Simulation summary

Task: estimate the DFT-PBEsol result for Cu replacing Ni at a (110) twin boundary in NiSi (MnP-type) (areal solute density 1.47 atoms/nm²) (remark: not checked against measurements).
Answer: segregation energy from the same sort of site in bulk NiSi (negative if bound) at the most stable site -0.25 eV